Compound, Space group, Case, Functional, Result
K2NaAlF6, Fm-3m, +1% biaxial strain in the (111) plane, PBEsol, strain-induced change in total energy 0.746 meV per atom; ⟨σ_∥⟩ (tension positive) 0.883 GPa
ordered In0.5Ga0.5S, #160, +2% biaxial strain parallel to (0001), MACE-MPA-0+D3(BJ) (machine-learned potential), strain-induced change in total energy 6.103 meV per atom; ⟨σ_∥⟩ (tension positive) 1.920 GPa
monoclinic HfO2, P21/c, +1.5% biaxial strain in the (001) plane, PET-OMat-S (machine-learned potential), strain-induced change in total energy 6.294 meV per atom; ⟨σ_∥⟩ (tension positive) 5.736 GPa
ordered Ba0.5Sr0.5ZrO3, #160, +0.75% biaxial strain parallel to (0001), MACE-MPA-0 (machine-learned potential), strain-induced change in total energy 1.402 meV per atom; ⟨σ_∥⟩ (tension positive) 1.964 GPa
wolframite-type ScTaO4, P2/c, -1% uniaxial strain along [100], PBE, strain-induced change in total energy 0.640 meV per atom; axial stress under uniaxial loading (tensile positive) -1.540 GPa
ordered WS1.5Se0.5, -, "atomically thin sheet, uniaxial strain ε_yy = +0.5%, y in-plane and ⊥ shortest lattice vector", PBEsol, strain-induced change in total energy 0.268 meV per atom; uniaxial stress (tension positive) 0.702 N/m
ordered Mg0.25Cd0.5Zn0.25O, #8, "uniaxial ε_[100] = -2.25%, ε_⊥ = 0", MACE-MPA-0 (machine-learned potential), strain-induced change in total energy 3.628 meV per atom; axial stress under uniaxial loading (tensile positive) -3.573 GPa
In3P2As, P3m1, -1.5% biaxial strain in the (0001) plane, r2SCAN, strain-induced change in total energy 5.366 meV per atom; ⟨σ_∥⟩ (tension positive) -2.178 GPa
MnP-type FeP, #62, -1% biaxial strain parallel to (010), PET-OMat-S (machine-learned potential), strain-induced change in total energy 2.583 meV per atom; ⟨σ_∥⟩ (tension positive) -3.566 GPa
WMo3, P2/m, "+2.4% uniaxial strain along [001], other dimensions held", SevenNet-l3i5 (machine-learned potential), strain-induced change in total energy 10.02 meV per atom; axial stress under uniaxial loading (tensile positive) 8.169 GPa
titanium vanadium cobalt silicide (TiVCo2Si2), #26, under uniaxial strain of +2.4% in the [001] direction, PET-OMat-S (machine-learned potential), strain-induced change in total energy 4.349 meV per atom; axial stress under uniaxial loading (tensile positive) 4.756 GPa
ordered AlP0.5As0.5, #115, -2.4% biaxial strain parallel to (001), optB86b-vdW, strain-induced change in total energy 9.934 meV per atom; ⟨σ_∥⟩ (tension positive) -3.055 GPa